compound; space group; case; method; strain energy [meV/atom]; average in-plane normal stress (+ tensile, − compressive) [GPa]
KSrCO₃F; P6̄m2; (112̄0) plane strained biaxially by +3%; GGA-PBE; 6.543; 2.212